First-principles data

DFT-r2SCAN gives the (0001) surface of h-MgO (space group P63/mmc) (12.7 Å film) a theoretical minimum vertical band gap of 3.976 eV. When bulk MgO (rocksalt, Fm-3m) is measured, the band gap is 7.5 eV (direct).

revPBE+D3(BJ) gives a sheet of Sb2Se2Te (space group R-3m) (3 layers) a cleaving energy of 0.65 J/m2.

HSEsol predicts that α-GeTe (space group R3m) has a theoretical E_gap of 0.63 eV. Experiment gives it an optical gap of 0.8 eV (crystalline, approximate absorption edge, probably Burstein-shifted above the true gap).

DFT-PBEsol predicts that D03 FeCo₃ has a mass density of 9.005 g/cm³, a mean nearest-neighbor separation of 2.406 angstrom, an a-axis length of 5.557 angstrom, a mean bond length at the Fe site for 8-fold coordination of 2.406 angstrom and a mean bond length at the Co site for 8-fold coordination of 2.406 angstrom.